Computed values

When the (B_C–B_C) defect complex in 3C-carborundum in F-43m (ground-state configuration in each charge state) is calculated with DFT (r2SCAN) (remark: not checked against measurements), the transition level ε(−/0) measured from the VBM is 0.80 eV, the linear pressure coefficient of ε(0/-1) − E_VBM is 6 meV/GPa and the pressure coefficient of EC − ε(0/-1) is -9 meV/GPa.
When Ir on Al's site in InAl7N8 in Cm (an ordered alloy, on the 4b site with 4 N neighbours at a mean 1.90 Å) is calculated with hybrid DFT (HSE06) (remark: spin-orbit coupling matters here, and is left out; less sure for a partly filled d or f shell; the host's gap may be too narrow), the transition level ε(+/2+) measured from the VBM is 1.29 eV, the transition level ε(+/2+) measured down from the CBM is 3.26 eV, the transition level ε(0/+) measured from the VBM is 2.08 eV, the transition level ε(0/+) measured down from the CBM is 2.47 eV, the transition level ε(−/0) measured from the VBM is 3.07 eV and the transition level ε(−/0) measured down from the CBM is 1.48 eV.